Formula; Case; Theory; Remark; Barrier to permeation (highest point of the easiest path through the glass, relative to the free gas) [eV]; Barrier to diffusion (highest point of the easiest path through the glass, relative to the lowest site) [eV]
amorphous Si₄₆N₃₂C₂₆H₂₈ (SiCN:H, [H] = 21 at.%); one Ar atom, one cell's bottleneck, ring composition 9 Si, 4 C, 5 N, center 1.34 Å from the nearest unperturbed host atom, shortest guest–host distance 2.05 Å (Ar–H); PBE0-D3(BJ) on r2SCAN+rVV10 geometries; "not checked against measurements; the glass is a bond-switching model"; 2.52; 2.41